With r2SCAN+rVV10//rev-vdW-DF2, we obtain for COOH adsorbed on Rh(111) precovered with 1.3 (Cp) per nm² (1.57 nm² cell) (remark: the same calculation in rev-vdW-DF2 missed its lab check on clean surfaces; the slab's lower magnetic state isn't used; the clean surface's cell may differ in width) a change in adsorption energy from the clean surface (positive if weaker) of -0.07 eV.
Calculations on an O atom (bonded to 3 In; to 4 In without the defect; 3.45 Å from the defect) at an O vacancy holding one H (charge +1; as H on metal; the missing O was bonded to 2 In and 1 Zn; nearest metals Zn at 1.9 Å, In at 2.2 Å, In at 2.5 Å, Zn at 3.2 Å and In at 3.2 Å) in amorphous indium zinc oxide with an atomic In:Zn ratio of 5:1 with r²SCAN (remark: such values missed their lab check; a learned potential made the glass) yield a quadrupole coupling C_Q of ¹⁷O of 4.61 MHz and a field-gradient asymmetry η of 0.21.
With r2SCAN+rVV10, we obtain for the reaction S-S + HBr → S-Br + H-S of one molecule with one S-S bond in GeS₂ in non-crystalline form (at one 2.06 Å bond picked for a low transition state, with the attacked S bonded to 1 S and 1 Ge, and the leaving S to 2 S at an angle of 107° to the bond) (remark: this method missed its lab check on reaction energies; a learned potential made the glass) a reaction energy (from the free gas and the empty glass, negative if favourable) of 0.71 eV.
With r2SCAN ΔSCF on r2SCAN+rVV10 geometries, we obtain for an N atom (bonded to 2 C and Si, and to Al of the surface; one of 2 alike) of intact adsorbed SiH2(NMe2)2 on clean α-Al₂O₃(0001) (adsorption density 0.73 nm⁻²) (remark: its lab check passed, but had no case like this; partly dissociated, with a bond stretched by over 18%; a bond of the surface opens) a core-level N 1s binding energy (from the vacuum level of the adsorbate-free surface, calibrated to one measured line) of 403.74 eV.